First-principles data

| crystal | symmetry | theory | result |
|---|---|---|---|
| Ge2SSe3 | Cm | MVS | hole mass (harmonic mean over directions) 1.606 m_e |
| ordered Sn₀.₆Ge₀.₂Si₀.₂ | R3m, no. 160 | DFT-LDA | energy of formation 0.09 eV/atom |